First-principles data

Crystal  Case  Functional  Remark  Zn 2p3/2 BE shift from the substrate signal [eV]
bare zinc-blende ZnS(110)  surface Zn atom (bonded to 3 S, and to O of the adsorbate; 0.3 Å below the adsorbate-free surface's top heavy atom) beside intact adsorbed EtOH, coverage 0.82 per nm²  HSE06 ΔSCF on r2SCAN+rVV10 geometries  its lab check passed, but had no case like this  -0.20
hydroxylated (0001) surface of wurtzite ZnO with 5.6 bridging OH groups per nm²  surface Zn atom (bonded to 4 O; 1.4 Å below the adsorbate-free surface's top heavy atom) beside the adsorbed product of the step OH* + NH3 → NH2* + H2O, coverage 0.92 per nm²  HSE06 ΔSCF on r2SCAN+rVV10 geometries  the slab has an unscreened polarization field; the slab's own field lowers the top's lines by roughly 0.2 eV against the substrate's; the product may have lower forms  0.78